Calculated properties

DD-PBE0 on HSE06 geometries run on wurtzite GaN [No. 186], defect pair of a lithium interstitial defect and a calcium dopant on a gallium site (Liᵢ–Ca_Ga), charge +1, spin 1/2, about Cs symmetry, nucleus: Ca with 5 N at 2.17 to 2.88 Å and 1 Li at 2.47 Å, part of the defect, 2.17 Å from the atom with the most spin (remark: the isotropic part lacks core polarization) finished: isotropic ⁴³Ca hyperfine coupling a = -14.4 MHz, axial ⁴³Ca hyperfine coupling b (A∥ = a + 2b) = -8.76 MHz
rev-vdW-DF2//r2SCAN+rVV10 run on (2×1) phase of H-capped Si(001), reaction GaCH3(g) + H* → GaH(CH3)* (insertion in a surface bond) at a surface Ge atom next to Ge, calculated in a cell of 2.36 square nanometers (remark: not checked against measurements) finished: activation barrier (from the adsorbed state) = 0.61 eV, transition-state energy (relative to the separated reactants) = 0.02 eV, reverse barrier = 1.32 eV
HSE06 on r2SCAN geometries run on amorphous phase of In-Ga-Zn-O with 1:1:4 cation stoichiometry, O atom (bonded to 1 Ga and 3 Zn; 2.94 Å from the defect) at an O vacancy with one H 2.1 Å away (charge -1; as H on metal; the missing O was bonded to 1 Ga and 2 Zn; the metals nearest to the vacant site are Ga at 1.5 Å, Zn at 1.6 Å, Zn at 1.9 Å, Ga at 3.3 Å and Zn at 3.4 Å) (remark: such values missed their lab check; a learned potential made the glass; it may ionize in a larger cell; metals trap two of the electrons, and in HSE06 such forms are almost never as stable as charge +1) finished: quadrupole coupling C_Q of ¹⁷O = 2.80 MHz
HSE06-D3(BJ)//r2SCAN+rVV10 with a ωB97M-V cluster correction run on β-Si₃N₄(0001) (NH₂: 6.0 nm⁻², NH: 6.0 nm⁻²), etch step (*N)2(*NH)SiBr + HF(g) + H2O(g) → (*N)2(*NH)SiF + HBr(g) + H2O(g) (HF replacing Br, with H2O as the proton's relay), computational cell spanning 1.50 nm² in the surface plane (remark: r2SCAN+rVV10 missed its lab check on barriers; a higher saddle may lie on the way; a proton is already shared or passed in the adsorbed state; the saddle covers only part of the step) finished: activation barrier (from the adsorbed state) = 1.79 eV
r2SCAN on r2SCAN+rVV10 geometries run on free-standing (110)-cut membrane of rutile-structured GeO₂ (P42/mnm) comprising 4 cationic layers, 2×1 slab, coverage of 2 HF per 36 Å² on each face (remark: not checked against measurements; sensitive to the arrangement of H) finished: magnitude of the difference between its faces' vacuum levels = 0.00 eV
transition-state theory on HSE06-D3(BJ)//r2SCAN+rVV10 run on ScF3(100) at its fivefold site, ligand transfer F* + SiCl4 → Cl* + SiFCl3, which hands Cl to a top Sc atom (originally bonded to 5 F), 1.62 nm² cell (remark: r2SCAN+rVV10 missed its lab check on barriers) finished: log10 of the rate of crossing the barrier in s⁻¹ (from the gas at 1 Torr, per free site, 150 °C) = 3.4, log10 of the rate of crossing the barrier in s⁻¹ (from the gas at 1 Torr, per free site, 250 °C) = 2.9, log10 of the rate of crossing the barrier in s⁻¹ (from the gas at 1 Torr, per free site, 350 °C) = 2.5, log10 of the rate constant of crossing the barrier in s⁻¹ (from the adsorbed state, 150 °C) = 7.3, log10 of the rate constant of crossing the barrier in s⁻¹ (from the adsorbed state, 250 °C) = 8.1, log10 of the rate constant of crossing the barrier in s⁻¹ (from the adsorbed state, 350 °C) = 8.7
DFT (LDA) run on wurtzite Al0.67Sc0.33N with Si on 4.17% of the cation sites and C on 4.17% of the anion sites, stress-free, one quasi-random Al30Sc16Si2C2N46 cell, uniform polarization reversal through the layered hexagonal structure (remark: the same calculation in r2SCAN+rVV10 missed its lab check; real films switch at far lower fields) finished: intrinsic coercive field from the path's steepest slope (forward) = 10.5 MV/cm, intrinsic coercive field from the path's steepest slope (backward) = 9.0 MV/cm
DFT-HSE06 run on substitutional N on an O site near the amorphous Al₂O₃/amorphous InGaZnO₄ interface, 6.5 Å deep in a-InGaZnO₄, measured from interface 1 (remark: one site in one model; includes a wider rearrangement of the stack; a lower state of another sort isn't counted; an unsure charge correction; its depth differs with its charge; this method missed its lab check) finished: transition level above valence band of amorphous InGaZnO4 (+7/+5) = 1.35 eV
LAK on r2SCAN geometries run on amorphous In-Ga-Zn oxide (In:Ga:Zn = 2:1:2), In atom (bonded to 5 O; 2.75 Å from the defect) at two interstitial H from a split H2 (charge 0; as one H on metal and a hydroxyl; the metals nearest to either H are Zn at 1.6 Å, In at 2.7 Å, In at 2.8 Å, Zn at 2.8 Å and In at 3.1 Å) (remark: such values missed their lab check, which had only other elements; a learned potential made the glass) finished: quadrupole coupling C_Q of ¹¹⁵In = 79 MHz
LAK on r2SCAN geometries run on a-InZnO (In:Zn = 1:1), In atom (bonded to 6 O; 2.71 Å from the defect) at interstitial H (charge +1; as a hydroxyl; nearest metals In at 2.6 Å, In at 2.7 Å, In at 2.7 Å, In at 2.8 Å and In at 2.9 Å) (remark: such values missed their lab check, which had only other elements; a learned potential made the glass; the sign means little, as η is near 1) finished: quadrupole coupling C_Q of ¹¹⁵In = -220 MHz
DFT-r2SCAN run on trigonal V₂N (vanadium nitride) [No. 162], bismuth dopant on a vanadium site (Bi_V) (remark: not checked against measurements) finished: solution energy (against bulk Bi and bulk V) = 6.85 eV
DFT-r2SCAN run on polar orthorhombic (Pca21) ZrO2 with Sc on 12.5% of the cation sites and compensating vacancies on 3.12% of the O sites, (111) film at 0% biaxial strain, one quasi-random Zr28Sc4O62 cell (remark: not checked against measurements; the polar phase is strongly distorted) finished: mean static permittivity (at fixed strain) = 30.1, static permittivity normal to the film (at fixed strain) = 29.2, mean optical permittivity = 4.92, static permittivity along the long axis a (at fixed strain) = 21.6, static permittivity along b (at fixed strain) = 27.9, static permittivity along the polar axis c (at fixed strain) = 40.9